Computed values

| Formula | System | Method | Remark | Emission width at 0 K (electron capture at charge -2) [eV] | Emission width at 0 K (hole capture at charge -3) [eV] |
|---|---|---|---|---|---|
| alpha-gallium(III) nitride | pair made of a Be substitutional on Ga and the Ga vacancy, N↑ − N↓ equivalent to 2 μB at q = -2 and 1 μB at q = -3 | HISS | the pair isn't bound at some charges; such values missed their lab check | 0.45 | 0.43 |